the gas-phase reaction between RhH(CO)4 and atomic F yielding Rh(CO)4 and HF by abstraction was studied in PW6B95-D3(BJ)//ωB97X-D3(BJ) (remark: the same calculation in ωB97M-V missed its lab check on transition metals' reaction enthalpies), where its reaction enthalpy at 298 K equals -285.6 kJ/mol.
Within r²SCAN-D4//ωB97X-D3(BJ), the gas-phase ligand exchange Rh(acac)(cod) + SiH2Cl2 → RhH(cod) + SiHCl2OC(CH3)(CHC(CH3)(O)) (acac: acetylacetonate, cod: 1,5-cyclooctadiene) (remark: not checked against measurements) is found to have a reaction enthalpy at 298 K of 114.1 kJ/mol.
Within PW6B95-D3(BJ)//ωB97X-D3(BJ), the gas-phase proton-transfer reaction Al(CH3O)2F + CH3OH → Al(CH3O)3 + HF is found to have a reaction enthalpy at 298 K of 48.2 kJ/mol.
the gas-phase reaction Mo(CO)5 + SiF(OH)(OSiH3)2 → MoH(OSiF(OSiH3)2)(CO)5 (second reactant: a molecular model of a silanol beside a fluoride; surface modeled: silica) was studied in ωB97M-V//ωB97X-D3(BJ) (remark: not checked against measurements; the path may end in a higher isomer of the product), where its reaction enthalpy at 298 K equals -36.2 kJ/mol, its Gibbs energy of reaction at 100 °C and 1 bar equals 35.1 kJ/mol, its Gibbs energy of reaction at 200 °C and 1 bar equals 55.1 kJ/mol, its Gibbs energy of reaction at 300 °C and 1 bar equals 75.0 kJ/mol and its Gibbs energy of reaction at 400 °C and 1 bar equals 94.9 kJ/mol.
the gas-phase proton-transfer reaction TaH3I2 + H2 → TaH4I + HI was studied in r²SCAN-D4//ωB97X-D3(BJ) (remark: the same calculation in ωB97M-V missed its lab check on transition metals' reaction enthalpies), where its reaction enthalpy at 298 K equals 188.2 kJ/mol.
the gas-phase ligand exchange via proton transfer RhCl(CO)2 + CH3C(O)OH → Rh(CH3C(O)O)(CO)2 + HCl was studied in PW6B95-D3(BJ)//ωB97X-D3(BJ) (remark: the same calculation in ωB97M-V missed its lab check on transition metals' reaction enthalpies), where its reaction enthalpy at 298 K equals -36.6 kJ/mol.
the gas-phase protolysis TiCl3I + HI → TiCl2I2 + HCl was studied in CCSD(T)//ωB97X-D3(BJ) (remark: the same calculation in ωB97M-V missed its lab check on transition metals' reaction enthalpies), where its reaction enthalpy at 298 K equals 3.2 kJ/mol.
the gas-phase protolysis Ni(CH2CHCH2)Cp + H2O2 → Ni(OOH)Cp + CH3CHCH2 was studied in r²SCAN-D4//ωB97X-D3(BJ) (remark: the same calculation in ωB97M-V missed its lab check on transition metals' reaction enthalpies), where its reaction enthalpy at 298 K equals 31.4 kJ/mol.
Within r²SCAN-D4//ωB97X-D3(BJ), the gas-phase proton-transfer reaction Ta(CH3)3Cl2 + CH3OH → Ta(CH3O)(CH3)2Cl2 + CH4 (remark: the same calculation in ωB97M-V missed its lab check on transition metals' reaction enthalpies) is found to have a reaction enthalpy at 298 K of -182.5 kJ/mol.
the homogeneous gas reaction in which BH2Br and SiH4 swap ligands to yield BH3 and SiH3Br was studied in PBE0-D3(BJ)//ωB97X-D3(BJ) (remark: not checked against measurements), where its reaction enthalpy at 298 K equals 8.1 kJ/mol.
Within ωB97M-V//ωB97X-D3(BJ), the ligand-exchange reaction Ir(acac)(CO)2 + GeH4 → IrH(CO)2 + GeH3OC(CH3)(CHC(CH3)(O)) in the gas phase (acac: acetylacetonate) (remark: not checked against measurements) is found to have a reaction enthalpy at 298 K of 201.4 kJ/mol, a Gibbs energy of reaction at 100 °C and 1 bar of 176.9 kJ/mol, a Gibbs energy of reaction at 200 °C and 1 bar of 169.8 kJ/mol, a Gibbs energy of reaction at 300 °C and 1 bar of 162.7 kJ/mol and a Gibbs energy of reaction at 400 °C and 1 bar of 155.4 kJ/mol.
Within ωB97M-V//ωB97X-D3(BJ), the gas-phase abstraction Si(CH3)3(N(CH3)2) + F → Si(CH2)(CH3)2(N(CH3)2) + HF is found to have a reaction enthalpy at 298 K of -136.9 kJ/mol, a Gibbs energy of reaction at 100 °C and 1 bar of -145.3 kJ/mol, a Gibbs energy of reaction at 200 °C and 1 bar of -147.5 kJ/mol, a Gibbs energy of reaction at 300 °C and 1 bar of -149.7 kJ/mol and a Gibbs energy of reaction at 400 °C and 1 bar of -152.0 kJ/mol.
Within ωB97M-V//ωB97X-D3(BJ), the reaction in which gaseous HfF4 and Al(N(CH3)2)3 swap ligands to produce gaseous Hf(N(CH3)2)F3 and Al(N(CH3)2)2F (remark: not checked against measurements) is found to have a reaction enthalpy at 298 K of 0.6 kJ/mol, a Gibbs energy of reaction at 100 °C and 1 bar of -14.8 kJ/mol, a Gibbs energy of reaction at 200 °C and 1 bar of -18.4 kJ/mol, a Gibbs energy of reaction at 300 °C and 1 bar of -22.0 kJ/mol and a Gibbs energy of reaction at 400 °C and 1 bar of -25.4 kJ/mol.
Within PW6B95-D3(BJ)//ωB97X-D3(BJ), the gas-phase ligand exchange HfI4 + SiH(CH3)3 → HfHI3 + SiI(CH3)3 (remark: not checked against measurements) is found to have a reaction enthalpy at 298 K of 96.0 kJ/mol.
the gas-phase ligand exchange Sn(CH3)3Cl + Al(CH3)3 → Sn(CH3)4 + Al(CH3)2Cl was studied in PBE0-D3(BJ)//ωB97X-D3(BJ) (remark: not checked against measurements), where its reaction enthalpy at 298 K equals -42.4 kJ/mol.
the gas-phase reaction between CrO2Cl2 and NH3 yielding the addition product CrO(NH2)(OH)Cl2 was studied in PW6B95-D3(BJ)//ωB97X-D3(BJ) (remark: not checked against measurements; spin-contaminated; hybrids probably favor this open-shell state too much), where its reaction enthalpy at 298 K equals 25.4 kJ/mol.
Within r²SCAN-D4//ωB97X-D3(BJ), the gas-phase protolysis Pt(CH3)2(cod) + CH3SH → Pt(CH3S)(CH3)(cod) + CH4 (cod: 1,5-cyclooctadiene) (remark: the same calculation in ωB97M-V missed its lab check on transition metals' reaction enthalpies) is found to have a reaction enthalpy at 298 K of -111.8 kJ/mol.
Within r²SCAN-D4//ωB97X-D3(BJ), the gas-phase protolysis Ta(CH3O)Br4 + CH3OH → Ta(CH3O)2Br3 + HBr (remark: the same calculation in ωB97M-V missed its lab check on transition metals' reaction enthalpies) is found to have a reaction enthalpy at 298 K of -35.8 kJ/mol.
gas-phase CH4 activation by RhH(PF3)3 through oxidative addition to yield RhH2(CH3)(PF3)3 was studied in ωB97M-V//ωB97X-D3(BJ) (remark: this method missed its lab check on transition metals' reaction enthalpies), where its reaction enthalpy at 298 K equals 44.8 kJ/mol, its Gibbs energy of reaction at 100 °C and 1 bar equals 99.2 kJ/mol, its Gibbs energy of reaction at 200 °C and 1 bar equals 113.8 kJ/mol, its Gibbs energy of reaction at 300 °C and 1 bar equals 128.1 kJ/mol and its Gibbs energy of reaction at 400 °C and 1 bar equals 142.3 kJ/mol.
the gas-phase oxidative addition IrCp(CO) + HBr → IrHCpBr(CO) was studied in ωB97M-V//ωB97X-D3(BJ) (remark: this method missed its lab check on transition metals' reaction enthalpies; strong spin-orbit coupling is left out), where its reaction enthalpy at 298 K equals -262.2 kJ/mol, its Gibbs energy of reaction at 100 °C and 1 bar equals -202.0 kJ/mol, its Gibbs energy of reaction at 200 °C and 1 bar equals -185.5 kJ/mol, its Gibbs energy of reaction at 300 °C and 1 bar equals -169.0 kJ/mol and its Gibbs energy of reaction at 400 °C and 1 bar equals -152.5 kJ/mol.
the gas-phase protolysis GeCl3I + HI → GeCl2I2 + HCl was studied in CCSD(T)//ωB97X-D3(BJ), where its reaction enthalpy at 298 K equals -10.8 kJ/mol.
the insertion reaction GeCl4 + GeH2 → GeH2ClGeCl3 in the gas phase was studied in PBE0-D3(BJ)//ωB97X-D3(BJ), where its reaction enthalpy at 298 K equals -213.3 kJ/mol.
the gas-phase oxidative addition Ru(PhEt) + Cl2 → Ru(PhEt)Cl2 (PhEt: ethylbenzene) was studied in r²SCAN-D4//ωB97X-D3(BJ) (ωB97X-V for some structures) (remark: the same calculation in ωB97M-V missed its lab check on transition metals' reaction enthalpies), where its reaction enthalpy at 298 K equals -541.3 kJ/mol.
the gas-phase protolysis TaCl2F3 + HCl → TaCl3F2 + HF was studied in CCSD(T)//ωB97X-D3(BJ) (remark: the same calculation in ωB97M-V missed its lab check on transition metals' reaction enthalpies), where its reaction enthalpy at 298 K equals 27.9 kJ/mol.